First-principles data

## substitutional Mo on the Al sublattice at the L12 Al3Sc Σ11[1-10](113) STGB, one solute atom per 1.11 nm²
RPBE results
remark: not checked against measurements
segregation energy from a substitutional site in bulk Al3Sc (negative if bound) (most stable site): -0.03 eV